Computed values

Li3NiMoO5 (P-1); DFT (r2SCAN) (remark: the magnetic order is undecided); largest atom-resolved magnetic moment 1.61 μB; magnetization 0.26 T; lowest energy among non-FM spin configurations, referenced to FM -1 meV per magnetic atom
shcherbinaite (vanadium pentoxide); r2SCAN+rVV10; lowest zone-center optical phonon frequency 64 cm⁻¹; ω_max(Γ) with LO–TO splitting 1104 cm⁻¹; mean infrared-active phonon frequency 263 cm⁻¹